First-principles data

| crystal | space group | system | method | remark | result | measured |
|---|---|---|---|---|---|---|
| titanium nitride | Fm$\bar{3}$m, #225 | (243) surface plane, unreconstructed (111)-vicinal surface (N termination), PBEsol lowest-energy edge at midway μ, N least coordinated with 3 neighbours, 1 fewer N per period than bulk and terraces | RPBE on rescaled PBEsol geometries | not checked against measurements | work function φ 4.9 eV | TiN (Fm-3m): work function 4.5 eV |
| a-In-Zn-O (cation ratio In:Zn = 2:1) | - | O atom (bonded to 1 In and 3 Zn; 2.92 Å from the defect) at an O vacancy holding two H (charge +2; as one H on metal and a hydroxyl; the missing O was bonded to 2 In and 2 Zn; nearest metals Zn at 2.2 Å, In at 2.2 Å, Zn at 2.3 Å, In at 2.6 Å and In at 2.9 Å) | LAK on r²SCAN geometries | such values missed their lab check; a learned potential made the glass; includes a lasting rearrangement of the glass | electric quadrupole coupling constant C_Q of the O-17 nucleus 3.69 MHz | - |
| Al(C$_2$H$_5$)$_2$I* dissociating to Al(C$_2$H$_5$)I* + C$_2$H$_5$* on Al/Cu-terminated θ-CuAl$_2$ (101) | - | - | optB88-vdW//rev-vdW-DF2 | the same calculation in rev-vdW-DF2 missed its lab check; the barrier may be far too high, as the path may not begin at the reactant's lowest pose; no saddle was found on the path | apparent barrier along the proposed path, referenced to the gas-phase reactant -1.23 eV | - |
| a single W adatom on Mo(211) | - | - | r²SCAN+rVV10 | this method missed its lab check on barriers; the adatom is metastable, as it's lower once it enters or rearranges the surface; the slab's magnetism may be an artefact | lowest-barrier direction's hop activation energy 0.651 eV; adatom migration barrier for hopping in the second most favorable direction 2.727 eV | - |
| interfacial Cr in the Cu(111)/Ti-TiN(111) coincidence interface (Ti-terminated TiN) | - | one solute atom per 0.66 nm², with TiN strained -2.4% and -2.4% to fit a 4:3 surface-cell match at 30° rotation | r²SCAN | not checked against measurements; an idealized interface, with no sites tried inside the TiN; the conductor would break within itself first | surface segregation energy E$_{seg}$^surf relative to substitution in bulk Cu, solute on the Cu fracture surface (negative if bound) -0.10 eV | - |
| amorphous In-Ga oxide (In:Ga = 1:5) | - | O atom (bonded to 3 Ga at 1.84 to 1.86 Å), defect-free, quenched sample 8 | HSE06 on r²SCAN geometries | such values missed their lab check; a learned potential made the glass | electric quadrupole coupling constant C_Q of the O-17 nucleus 6.06 MHz | - |
| monoclinic zirconium dioxide | P2$_1$/c, #14 | $\mathrm{N_{O}}$–$\mathrm{Ti_{Zr}}$ pair, charge 0, spin 1/2, on the O site with 3 Zr at a mean 2.09 Å, about C1 symmetry, nucleus: Zr with 6 O at 2.03 to 2.28 Å and 1 N at 2.24 Å, 2.24 Å from the atom with the most spin | PBEsol on HSE06 geometries | hardly checked against measurements for such a metal; this charge is never the stable one; the isotropic part is numerically unsure by about 3 MHz; the isotropic part lacks core polarization | isotropic ⁹¹Zr HFCC 6.34 MHz | - |
| AlN(10-10), with one F on each top Al and one H on each top N | - | C atom (bonded to 3 H and N; one of 8 alike) of intact adsorbed Hf(NMe2)4, adsorption density 1.08 nm⁻² | PBEsol ΔSCF on r²SCAN+rVV10 geometries | not checked against measurements | C 1s core-level shift (CLS) vs. C bonded to 3 H and N in gas-phase TDMAH, averaged over 8 such atoms 0.43 eV | - |
| Ir(acac)3 on the Al-covered Ir(211) surface (Al coverage 4.4 nm⁻²) | - | 1.82 nm² cell, acac: acetylacetonate | RPBE//rev-vdW-DF2 | the same calculation in rev-vdW-DF2 missed its lab check on clean surfaces | surface binding energy of the adsorbate, E$_b$ (negative if bound) 0.84 eV; change in E$_{ads}$ with respect to the pristine surface (positive = less strongly bound) 1.17 eV | - |
| amorphous In-Ga-Zn-O (In:Ga:Zn = 5:1:3) | - | In atom (bonded to 5 O; 3.75 Å from the defect) at an O vacancy (charge +2; the missing O was bonded to 1 In and 3 Zn; nearest metals Zn at 2.2 Å, In at 2.2 Å, Zn at 2.3 Å, Zn at 2.3 Å and In at 2.8 Å) | LAK on r²SCAN geometries | such values missed their lab check, which had only other elements; a learned potential made the glass | ¹¹⁵In NMR quadrupolar coupling parameter C_Q -132 MHz | - |
| θ-aluminum oxide | - | $\mathrm{Hf_{Al}}$–$\mathrm{v_{Al}}$ pair, charge -1, spin 1/2, on the Al site with 4 O at a mean 1.77 Å and the Al site with 6 O at a mean 1.93 Å, about Cs symmetry, nucleus: O with 2 Al at 1.89 to 1.90 Å, with the most spin | r²SCAN on HSE06 geometries | - | ¹⁷O NQCC -14.8 MHz; Voronoi atomic spin population ρ 0.862 electrons | - |
| bare Co(0001) | - | surface Co atom (bonded to 9 Co, and to 2 C of the adsorbate; 0.2 Å above the adsorbate-free surface's top heavy atom) beside the adsorbed product of the step ZnEt* → Zn* + Et* (earlier: ZnEt2 dissociates at its bond to Et), coverage 1.19 per nm² | PBEsol ΔSCF on r²SCAN+rVV10 geometries | its lab check passed, but had no case like this; the product may have lower forms; about the mean of a spin-split line | Co 2p3/2 BE shift from the substrate signal -0.14 eV | - |
| amorphous In-Ga-Zn-O (In:Ga:Zn = 4:1:1) | - | In atom (bonded to 6 O; 3.27 Å from the defect) at interstitial H (charge -1; as H on metal; nearest metals Ga at 1.6 Å, In at 2.0 Å, In at 3.1 Å, In at 3.3 Å and In at 3.4 Å) | r²SCAN | not checked against measurements; a learned potential made the glass; usually not the lowest form at this charge; includes a lasting rearrangement of the glass; without the cell's charged background, about 0.2 eV higher per unit of positive charge; with the core hole its sign may differ | initial-state In 1s binding energy relative to the average for indium in the defect-free film -0.02 eV; In 1s BE shift (initial state only, same atom, defective minus pristine) -0.32 eV | - |
| wurtzite gallium nitride | - | $\mathrm{P_{N}}$–$\mathrm{Be_{i}}$ pair, charge +1, spin 1/2, about Cs symmetry, nucleus: Ga with 4 N at 1.93 to 1.94 Å, 4.57 Å from the atom with the most spin | DD-PBE0 on HSE06 geometries | this charge is never the stable one | ⁶⁹Ga quadrupolar coupling constant C$_Q$ -4.30 MHz; Voronoi atomic spin population ρ 0.008 electrons | - |
| amorphous In-Ga-Zn-O (In:Ga:Zn = 2:1:1) | - | O atom (bonded to 2 In and 1 Ga; 3.83 Å from the defect) at an O vacancy (charge 0; the missing O was bonded to 3 In and 1 Zn; nearest metals Zn at 1.5 Å, In at 2.1 Å, In at 2.1 Å, In at 2.6 Å and In at 3.5 Å) | r²SCAN | such values missed their lab check; a learned potential made the glass; it may ionize in a larger cell | electric quadrupole coupling constant C_Q of the O-17 nucleus 5.31 MHz; electric-field-gradient (EFG) asymmetry η 0.53 | - |
| Bi-doped diamond (Fd-3m) with [Bi] = 2.8×10²¹ cm⁻³ (1.56 at.% on C sites) | - | non-SOC calculation, ordered array of neutral impurities, host at its undoped r2SCAN lattice constants | r²SCAN | the same calculation in HSE06 missed its lab check; its carriers are neither clearly free nor bound | calculated dopant-induced band-gap change ΔE$_g$ between host-derived band edges -0.515 eV | - |
| gas-phase ligand exchange Zr(N(CH$_3$)$_2$)4 + BH$_3$ → ZrH(N(CH$_3$)$_2$)3 + BH$_2$N(CH$_3$)$_2$ | - | - | ωB97X-D3(BJ) | - | relative entropy ΔS of the singlet TS in step 2 of 2 at 298 K and 1 bar (separated reactants as zero) -165.4 J/(mol K); zero-point part of the activation enthalpy with respect to the separated reactants in step 2 of the 2-step singlet mechanism 14.6 kJ mol⁻¹ | - |
| wurtzite GaN with 8.33% Sr and 8.33% Ge on the cation sublattice | - | no applied stress, one quasirandom Ga$_{40}$Sr$_4$Ge$_4$N$_{48}$ supercell, single-domain homogeneous reversal by way of the h-BN-type structure | LDA | the same calculation in r2SCAN+rVV10 missed its lab check; real films switch at far lower fields | intrinsic switching field from the maximum slope of the energy path, forward 44.1 MV/cm; ideal coercive field from the steepest point of the switching energy profile, backward 44.2 MV/cm | - |
| W diffusion along the (21-31) twin boundary in hcp Ru | - | - | r²SCAN | this method missed its lab check | activation energy for diffusion along [$\bar{1}$2$\bar{1}$$\bar{3}$] (including any defect formation energy) 3.21 eV; activation energy including any defect formation (in the plane, perpendicular to [-12-1-3]) 3.27 eV; activation energy in the easiest direction minus the bulk value -2.06 eV; effective boundary activation energy with segregation, Q$_{gb}$ + E$_{seg}$, minus the bulk activation energy (lowest-Q direction) -2.30 eV | - |
| a-In-Ga-O (cation ratio In:Ga = 1:2) | - | O atom (bonded to 2 In and 1 Ga at 1.82 to 2.10 Å), defect-free, melt-quenched sample 8 | HSE06 on r²SCAN geometries | such values missed their lab check; a learned potential made the glass | electric quadrupole coupling constant C_Q of the O-17 nucleus 5.86 MHz | - |
| surface decomposition of W(C$_6$H$_6$)* to W* + C$_6$H$_6$* over W(110) | - | - | RPBE//rev-vdW-DF2 | this method puts whole depositions too far uphill; an adsorbate's ring lies on the surface, and has nearly left its metal | Δ$_r$E for separately adsorbed species -0.19 eV | - |
| amorphous phase of TiSi$_2$O$_6$ | - | reaction Ti-O + NH3 → Ti-NH2 + H-O of one molecule with one Ti-O bond, attack at Ti in 6-fold O coordination, leaving O attached to 1 Si and 1 Ti with a bond angle of 140°, at one 1.82 Å bond selected for a low-energy TS | rev-vdW-DF2 on r²SCAN+rVV10 geometries | not checked against measurements; a learned potential made the glass; other bonds change too; the search is unsure in glasses with a metal | insertion energy of the intact molecule from the gas phase to a site beside the bond in the empty glass -0.77 eV | - |
| wurtzite CdS | P63mc | Mn on Cd's site, in the growth that favours it most, with chemical potentials relative to the elements of -0.76 eV for Mn and 0 eV for Cd | r²SCAN+rVV10 with HSE06 band edges | not checked against measurements | charge-state 0 formation energy (E$_F$ at the VB maximum) 0.10 eV; energy of defect formation with the Fermi level at the gap centre 0.10 eV | - |
| pristine (110) facet of Nb | - | ordered monolayer of the thiol C8H18S (R-SH → RS* + ½ H2, R = octyl), 1-molecule cell, 4.34 molecules/nm² | rev-vdW-DF2 | - | total number of gauche linkages in the tails 0 per cell; mean number of surface anchoring bonds 4 per molecule; average S(molecule)–Nb(surface) bond distance 2.59 angstrom | - |